With r2SCAN, we obtain for triclinic Fe4Ni3 (P-1) an E_form of -0.06 eV atom⁻¹.